Simulation summary

formula & space group & case & theory & result & experiment \\
\hline
MgPb5SSe5 & P2/m & +1.5% biaxial strain in the (001) plane & DFT-HSE06 & cell length a 7.523 angstrom; b-axis lattice constant 4.324 angstrom; unit-cell parameter c 10.29 angstrom; D$_{calc}$ 7.378 g/cm3; avg. NN distance r$_{NN}$ 2.930 angstrom; minimum distance from S to its nearest neighbors 2.942 angstrom & - \\
HfZr$_{2}$MoN$_{4}$ & Pmmm & - & DFT-r2SCAN & D$_{calc}$ 9.263 g/cm3; avg. NN distance r$_{NN}$ 2.214 angstrom; cell length a 3.183 angstrom; b-axis lattice constant 4.529 angstrom; unit-cell parameter c 6.379 angstrom; average of the 6 shortest interatomic distances from the Mo site 2.294 angstrom & - \\
BaPbSe$_{2}$ & R$\bar{3}$m & - & PET-OMat-S (machine-learned potential) & average volume per atom 33.7 Å³/atom & - \\
B2 CoFe & Pm$\bar{3}$m & ε$_{biax}$ = -3% in the (111) plane, all other strains zero & LAK & average DOS within approximately ±0.2 eV of the Fermi level 0.330 states/eV per atom; ⟨v$_{F}$⟩ 6.762 10⁵ m/s; spin polarisation near the Fermi level -26.35 %; maximum site-projected spin moment 3.021 μ_B & unstrained CoFe (Pm-3m): ordered moment = 2.9 μB (for Fe) \\